Simulation summary

Pd3PtSe8 (C2/m), 2D slab, 2 monolayers
functional: mBEEF
workfunction: 5.2 eV

AsCoTe(001) slab (P213), 8.9 Å thick film
functional: LDA
workfunction: 4.8 eV

ScV2B6 (P6/mmm), (10-10) surface, 13.6 Å film
functional: MVS
workfunction: 5.6 eV

Al5CoTaTi3(110) slab (P4mm), 5.9 Å thick film
functional: PBEsol
workfunction: 4.2 eV

Mg2Rh2Sr(100) slab (P4/mbm), 11.6 Å thick film
functional: r²SCAN
workfunction: 3.8 eV

MnPdNiGa (I-4m2), (100) surface, 9.5 Å film
functional: PBEsol
workfunction: 4.4 eV

Ga3Pt2Sc3(10-10) slab (P-62m), 6.1 Å thick film
functional: PBEsol
workfunction: 3.6 eV

Cu2Pt3(110) slab (P4/m), 4.3 Å thick film
functional: PBEsol
workfunction: 5.1 eV